Simulation summary

formula	symmetry	method	result
Bi2O(PO4)	C2/c	r²SCAN+SOC	valence spin splitting 0.00 meV; valence spin splitting coefficient α 0.00 eV Å; conduction spin splitting 0.00 meV; conduction spin splitting coefficient α 0.00 eV Å
PaOSeI	R3m	r²SCAN+SOC	valence spin splitting 0.00 meV; valence spin splitting coefficient α 0.06 eV Å; conduction spin splitting 200 meV